First-principles data

1. InGaZnO4 (amorphous, low density, 5.24 g/cm³), O atom (bonded to 2 In, 1 Ga and 1 Zn at 1.83 to 2.35 Å), defect-free, quenched sample 3: HSE06 on r2SCAN geometries (remark: such values missed their lab check; a learned potential made the glass) nuclear quadrupole coupling constant C_Q of ¹⁷O -2.28 MHz
2. α-quartz SiO2 (P3221), interstitial Cu, net spin 1 μB at charge 0 and 0 μB at charge -1, in a metastable form at charge 0: HISS (remark: one charge is never the lowest (negative U); such values missed their lab check) luminescence band width at 0 K for capture of an electron by the defect with charge 0 0.59 eV, full width at half maximum of the emission band at 0 K for hole capture at charge -1 0.56 eV